## reaction Ru(Me-amd)2(CO)2* → Ru(Me-amd)2(CO)* + CO* on Ru(0001) precovered with 10.1 H per nm², 1.59 nm² cell, Me-amd: N,N'-dimethylacetamidinate
RPBE//rev-vdW-DF2 results
remark: the search may have missed a lower arrangement of the layer; the reactant is unbound in this method, so this means little
reaction barrier measured from the adsorbed reactant: 0.16 eV

## surface reaction MoO2Cl2_ads → MoO2Cl_ads + Cl_ads on Mo(321) with 10.8 × 10¹⁴ cm⁻² of preadsorbed H, surface cell area 1.11 nm²
r²SCAN+rVV10//rev-vdW-DF2 results
remark: the same calculation in rev-vdW-DF2 missed its lab check on clean surfaces' barriers; a pose with a barely broken bond is lower; an adsorbed state may be short-lived; it may split as it lands; the layer rearranges into a higher form than its reference, and a lower one may exist; the top lies below the separated reactants or products
reaction barrier measured from the adsorbed reactant: -0.07 eV